Computed values

Compound & Space group & Case & Functional & Remark & Result & experiment \\
\hline
Cu2CdSiTeS3 & Cm & - & r2SCAN & - & band edge's slope at 300 K (valence edge at a fixed lattice) 0.12 meV/K; band edge's zero point shift (valence edge at a fixed lattice) 31 meV; band edge's shift at 300 K (valence edge at a fixed lattice) 57 meV & - \\
Sr5Br8Cl2 & P4/n & at 300 K & r²SCAN+rVV10 & - & median free path (heat carriers) 14 nm; median speed (heat carriers) 1.7 km/s; median lifetime (heat carriers) 6.7 ps & - \\
rock salt CdS & Fm-3m & S 2p3/2 photoelectron line & HSE06 & - & binding energy from the valence band top 159.77 eV & - \\
Ac3O4I & P4/mmm & at 600 K & r2SCAN & - & cubic forces at classical thermal displacements percent of harmonic 21; four phonon percent of heat carrying phonons scattering 22; tunnelling percent of conductivity 10 & - \\
CaPtGeO6 & P-31c & at 600 K & r2SCAN & - & cubic forces at classical thermal displacements percent of harmonic 19; four phonon percent of heat carrying phonons scattering 8; tunnelling percent of conductivity 7 & - \\
Li2BeSiO4 & C2221 & - & r2SCAN & - & powder d 0.08 pm/V; largest d with pump and harmonic polarised alike 0.11 pm/V; Miller ratio 0.019 pm/V & - \\
TiRuGe & Ima2 & n-type conduction & r²SCAN with spin–orbit coupling & The undoped crystal's own electrons and holes change the coefficient by 10 μV/K or more up to 10²¹ per cm³ at 300 K, up to 10²¹ at 600 K and up to 10²¹ at 900 K, and the second set's often at heavier doping and lower temperature too. Those values, of which some even have their sign reversed, hang on the overlap, and on giving electrons and holes the same relaxation time. HSE06 gives these bands no gap & highest power factor over relaxation time (300 K) 0.0031 ×10¹⁰ W/(m K² s); highest power factor over relaxation time (600 K) 0.19 ×10¹⁰ W/(m K² s); highest power factor over relaxation time (900 K) 0.56 ×10¹⁰ W/(m K² s) & - \\
KNaNdTaO5 & P4/nmm & - & r2SCAN & - & mean phonon frequency (K) 105 cm-1; mean phonon frequency (Na) 233 cm-1; mean phonon frequency (Nd) 136 cm-1; mean phonon frequency (Ta) 191 cm-1; mean phonon frequency (O) 419 cm-1 & - \\
SrGaMoO5 & C2/c & - & r²SCAN+U and HSE06 & has imaginary modes & electronic permittivity 4.99; refractive index 2.23; birefringence 0.560; reflectance below the gap 0.145; electronic polarisability 14.7 Å³ per formula unit; highest polar longitudinal frequency 811 cm-1 & - \\
PbFCl-type PrOCl & P4/nmm & n-type conduction & r²SCAN with spin–orbit coupling & - & highest power factor over relaxation time (with a coefficient of at least 100 microvolt per K, 600 K) 8.7 ×10¹⁰ W/(m K² s) & - \\
AsTeSe & C2/m & holes & HSE06 with spin–orbit coupling & - & Seebeck coefficient at 600 K (doping 1e+18 per cm³) 430 μV/K; Seebeck coefficient at 600 K (doping 1e+19 per cm³) 290 μV/K; Seebeck coefficient at 600 K (doping 1e+20 per cm³) 181 μV/K; Seebeck coefficient at 600 K (doping 1e+21 per cm³) 53 μV/K & - \\
LiNbO3-type ZnTiO3 & - & holes & r²SCAN with spin–orbit coupling & - & Seebeck coefficient at 300 K (doping 1e+18 per cm³) 683 μV/K; Seebeck coefficient at 300 K (doping 1e+19 per cm³) 486 μV/K; Seebeck coefficient at 300 K (doping 1e+20 per cm³) 293 μV/K; Seebeck coefficient at 300 K (doping 1e+21 per cm³) 133 μV/K & - \\
MnSbSe2Br & Pnma & - & r²SCAN+rVV10 & without LO-TO splitting & highest zone-center phonon 226 cm-1 & - \\
Ba2HOAt & C2/m & at 300 K & r²SCAN+rVV10 & - & frequency below which heat is carried in 100 nm grains (50%) 45 cm-1; frequency below which heat is carried in 100 nm grains (90%) 309 cm-1 & - \\
chalcopyrite BeSiN2 & I-42d & holes & HSE06 with spin–orbit coupling & - & Seebeck coefficient at 600 K (doping 1e+18 per cm³) 786 μV/K; Seebeck coefficient at 600 K (doping 1e+19 per cm³) 588 μV/K; Seebeck coefficient at 600 K (doping 1e+20 per cm³) 390 μV/K; Seebeck coefficient at 600 K (doping 1e+21 per cm³) 198 μV/K & - \\
InNbO3 & R-3 & holes & HSE06 with spin–orbit coupling & - & highest power factor over relaxation time (300 K) 3.0 ×10¹⁰ W/(m K² s); highest power factor over relaxation time (600 K) 8.2 ×10¹⁰ W/(m K² s); highest power factor over relaxation time (900 K) 14 ×10¹⁰ W/(m K² s) & - \\
RbCd(CO3)F & P-6c2 & - & r2SCAN & - & strongest infrared line 1436 cm-1; strongest infrared line's intensity 2806 km/mol; total infrared intensity 3661 km/mol; highest polar longitudinal frequency 1522 cm-1 & - \\
ZnIn2Se2S2 & P1 & - & r²SCAN+rVV10 and r²SCAN & signs depend on the cell's orientation & piezoelectric strain coefficient (d11) -1.5 pC/N; piezoelectric strain coefficient (d12) 0.8 pC/N; piezoelectric strain coefficient (d13) 0.5 pC/N; piezoelectric strain coefficient (d14) 7.2 pC/N; piezoelectric strain coefficient (d15) -2.3 pC/N; piezoelectric strain coefficient (d16) 0.3 pC/N & - \\
alpha-FeSO4 & - & - & r²SCAN+U & - & isochoric specific heat at 298 K 0.643 J/(g K) & - \\
AlN & R3m & - & r2SCAN & - & strongest infrared line 669 cm-1; strongest infrared line's intensity 1275 km/mol; total infrared intensity 2075 km/mol; highest polar longitudinal frequency 915 cm-1 & AlN (hexagonal, P63mc): zone-centre LO phonon = 890 cm⁻¹ (single crystal, A1, infrared spectroscopy) \\
beta-KBiS2 & - & - & HSE06 & - & electronic permittivity 6.79; refractive index 2.61; birefringence 0.736; reflectance below the gap 0.198; electronic polarisability 16.8 Å³ per formula unit & - \\
C6H12CaO14P2 & P-1 & electrons & r²SCAN with spin–orbit coupling & - & Seebeck coefficient at 300 K (doping 1e+18 per cm³) -657 μV/K; Seebeck coefficient at 300 K (doping 1e+19 per cm³) -459 μV/K; Seebeck coefficient at 300 K (doping 1e+20 per cm³) -261 μV/K; Seebeck coefficient at 300 K (doping 1e+21 per cm³) -73 μV/K & - \\
AuAl5Te8 & P-42m & at 300 K & r²SCAN+rVV10 & - & lattice thermal conductivity within one 100 nm grain (a) 1.3 W/(m K); lattice thermal conductivity within one 100 nm grain (b) 1.3 W/(m K); lattice thermal conductivity within one 100 nm grain (c) 0.32 W/(m K) & - \\
AlB2-type YB2 & P6/mmm & - & r2SCAN & - & rms displacement at 298 K (Y, c) 0.058 Å; rms displacement at 298 K (Y, perpendicular to c) 0.053 Å; rms displacement at 298 K (B, c) 0.068 Å; rms displacement at 298 K (B, perpendicular to c) 0.066 Å & - \\